formula  symmetry  theory  result
Ag<sub>5</sub>PtPd<sub>4</sub>  P-1, no. 2  r²SCAN  elastic constant C<sub>24</sub> -12.9 GPa; elastic constant C<sub>25</sub> 10.4 GPa; elastic constant C<sub>26</sub> 16.0 GPa; elastic constant C<sub>34</sub> 3.5 GPa; elastic constant C<sub>35</sub> -22.9 GPa; elastic constant C<sub>36</sub> 4.7 GPa
Ga<sub>3</sub>RuLa  Pm-3m, no. 221  r²SCAN  lightness in the CIE L*a*b* color space 78; redness (a*) -3; color parameter b* 3; C*<sub>ab</sub> 4
Pt<sub>2</sub>AgSe<sub>3</sub>  P-3m1, no. 164  r²SCAN  ΔH<sub>f</sub> -0.38 eV per atom
Nd4PdO7  P-1  r²SCAN  hole mass along an axis tilted 5° from [011] 8.4 mₑ; m<sub>h</sub> at 17° to the (100) plane normal 13 mₑ; hole mass along an axis tilted 17° from [01−1] 18 mₑ
Ba2CaMnFe2F14  C2/c  r2SCAN+U  DOS effective mass m<sub>d</sub>* of the conduction band 24 mₑ; effective density of states for electrons at T = 300 K 3e+21 per cm³; CB1–CB2 separation within the CBM spin channel 0.00 eV; ΔE from CBM to opposite-spin CBM 3.31 eV; effective hole mass for density of states calculations 15 mₑ; N<sub>V</sub> (300 K) 1.4e+21 per cm³
C<sub>17</sub>H<sub>14</sub>FNO<sub>3</sub>  P2<sub>1</sub>, no. 4  r2SCAN+rVV10  valence-band hole effective mass at an angle of 4° to c 13 mₑ; hole effective mass along the b axis 15 mₑ
Al<sub>4</sub>Zn<sub>3</sub>Ba  P4/mmm, no. 123  r²SCAN  Im ε<sub>inter</sub> at ħω = 0.5 eV 46; Im ε<sub>inter</sub> at ħω = 0.75 eV 37; Im ε<sub>inter</sub> at ħω = 1 eV 30; Im ε<sub>inter</sub> at ħω = 1.25 eV 21; Im ε<sub>inter</sub> at ħω = 1.5 eV 15; Im ε<sub>inter</sub> at ħω = 2 eV 27
C15H15NO4  P-1  r2SCAN+rVV10 shifted to the HSE06 gap  calculated absorption threshold measured from the band-gap energy 0.67 eV; direct-transition absorption onset at α = 10 × 10⁴ cm⁻¹ 4.40 eV; coefficient of direct absorption for 589 nm light 0.00 per μm; ideal PCE at 0.5 μm absorber thickness (direct transitions only) 3.5 %
Ca<sub>3</sub>Se<sub>2</sub>S  Immm, no. 71  HSE06  calculated band gap 3.03 eV
Na<sub>4</sub>P<sub>2</sub>O<sub>7</sub>  P2<sub>1</sub>2<sub>1</sub>2<sub>1</sub>, no. 19  r²SCAN  average Na Bader charge 0.89 e; average P Bader charge 3.85 e; average O Bader charge -1.61 e
(NH4)2SrFe(CN)6  P21/c  HSE06  calculated band gap 5.91 eV
IrRh<sub>3</sub>  I4/mmm, no. 139  r²SCAN  unscreened plasma frequency 8.55 eV; root mean square (RMS) electron velocity on the Fermi surface 5.90 ×10⁵ m/s; ρ<sub>0</sub> × λ 4.26 ×10⁻¹⁶ Ω m²; lowest plasma frequency ω<sub>p</sub> 8.14 eV; maximum plasma energy ħω_p 8.75 eV; product of resistivity and electron mean free path along the most favourable axis 4.10 ×10⁻¹⁶ Ω m²
Sn<sub>5</sub>Ag  Cmmm, no. 65  r²SCAN  unscreened Drude plasma energy 8.02 eV; lowest principal unscreened plasma frequency 5.55 eV; energy of the lowest plasmon mode 12.80 eV; plasmonic quality factor −ε<sub>1</sub>/ε<sub>2</sub> at 633 nm 1.3; solar absorptivity of the opaque material 16 %; VLT (10 nm film) 13 %
Ag<sub>3</sub>FrF<sub>6</sub>  P1, no. 1  r2SCAN shifted to the HSE06 gap  n<sub>∞</sub> 2.23; high-frequency dielectric constant ε<sub>∞</sub> 4.95; real refractive index (589 nm) 2.91; birefringence in the long-wavelength limit 0.775; refractive-index anisotropy at 589 nm 1.676; direct-transition absorption onset at α = 1 × 10⁴ cm⁻¹ 2.24 eV
Cu<sub>4</sub>Sm<sub>3</sub>Ge<sub>4</sub>  Immm, no. 71  r²SCAN  per-atom electron population of the occupied Ge(4p) states 3.2; Ge 4p-band center vs. E<sub>F</sub> (occupied states) -2.68 eV
PuAgRbSe<sub>2</sub>S  P2<sub>1</sub>/m, no. 11  r2SCAN+rVV10  EFG V<sub>zz</sub> (Rb) -1.31 ×10²¹ V/m²; η<sub>Q</sub>(Rb) 0.50; abs(C<sub>Q</sub>) for Rb 4.23 MHz; Rb NQR frequency ν<sub>NQR</sub> (highest line) 2.20 MHz; EFG V<sub>zz</sub> (Ag) 0.61 ×10²¹ V/m²; η<sub>Q</sub>(Ag) 0.37
AlZn<sub>2</sub>Ag  R-3m, no. 166  r²SCAN  distance between the nearest zinc and aluminum atoms 2.71 Å; distance between the nearest silver and zinc atoms 2.74 Å
tetragonal CoSe  P4/nmm, no. 129  HSE06  calculated band gap 0.06 eV
Li2AgPO4  I-42m  r²SCAN  DOS effective mass m<sub>d</sub>* of the conduction band 0.48 mₑ; effective density of states for electrons at T = 300 K 8.4e+18 per cm³; energy separation to the next conduction band 3.56 eV; effective mass (holes) 1.7 mₑ; effective hole mass for density of states calculations 6.3 mₑ; N<sub>V</sub> (300 K) 3.9e+20 per cm³
Al<sub>2</sub>Ba<sub>3</sub>Ge<sub>4</sub>  C2/m, no. 12  HSE06  calculated band gap 0.00 eV
Ba2AuZrS5  Cmc21  r2SCAN+rVV10  atomic volume 25.0 Å3/atom
La2Pd4AgZn3  P-4m2  r²SCAN  La-5d N(E<sub>F</sub>) per eV per La atom 0.91; La-4f N(E<sub>F</sub>) per eV per La atom 0.091; Pd-4d N(E<sub>F</sub>) per eV per Pd atom 0.15; Ag-4d N(E<sub>F</sub>) per eV per Ag atom 0.045; Zn-3d N(E<sub>F</sub>) per eV per Zn atom 0.009
PbYCuO3  Cmcm  r²SCAN  distance between the nearest copper and oxygen atoms 1.82 Å; distance between the nearest yttrium and oxygen atoms 2.26 Å; distance between the nearest lead and oxygen atoms 2.32 Å
Y<sub>6</sub>SbAs<sub>3</sub>P<sub>2</sub>  C2/m, no. 12  r²SCAN  atomic volume 25.0 Å3/atom